DFT results

1. Mg₃BN₃ (P6₃/mmc, hexagonal): DD-r²SCANH calculated lowest direct bandgap 3.528 eV
2. La3YCo4 (Imm2): r²SCAN total magnetic moment per atom 0.28 Bohr magnetons per atom
3. WGeSi (P4/mmm): r²SCAN bulk resistivity at room temperature 16.8 μΩ cm
4. Sr₂TlInBr₆ (R3, rhombohedral): GGA-PBEsol average electronic part of the relative permittivity 3.639, directionally averaged long-wavelength refractive index 1.908, Δn (n_e − n_o) -0.033
5. MgO (Fm-3m), -1% uniaxial strain along [001]: CAM-B3LYP calculated E_gap 10.02 eV [experiment: unstrained MgO (rock-salt, Fm-3m): band gap 7.8 eV (approximate)]
6. TiNbVW (F-43m): PET-OMAD-S (machine-learned potential) K_0 170 GPa
7. WAlO₄ (Cmmm, orthorhombic), (001) in-plane biaxial strain of -1%: HSE lowest Γ-point phonon frequency excluding acoustic modes (imaginary reported as negative) 156.2 cm^-1
8. Ca₂LaO₂ (R3̄m, rhombohedral): rVV10 average volume per atom 20.0 Å³/atom